Computed values

DFT (r2SCAN) run on CoAlGe [Pnma] finished: cell volume per atom = 14 Å³ per atom
r²SCAN+rVV10 run on SrMnSi [P4/nmm] finished: bulk modulus = 49 GPa
DFT (r2SCAN) run on Li2SrO2 [P-3m1] finished: density = 3.71 g/cm^3, ΔE vs. competing phases = 71 meV atom⁻¹, atomisation energy per atom = 4.43 eV atom⁻¹
r²SCAN+rVV10 run on Y2HgTe4 [Fd-3m] finished: net magnetic moment μ = 0.0 μB per atom
r²SCAN+rVV10 run on Cu2HgZn5Al2Te10(051) surface [C2] finished: γ_surf = 0.5 J/m^2
DFT (r2SCAN) run on Co2BeZn [P4/mmm] finished: cell volume per atom = 11 Å³ per atom
r²SCAN+rVV10 run on Sr10V6O25 [P-6] finished: cell volume per atom = 16 Å³ per atom
DFT (r2SCAN) run on La2GaN3(100) surface [C2/c] finished: γ_surf = 1.2 J/m^2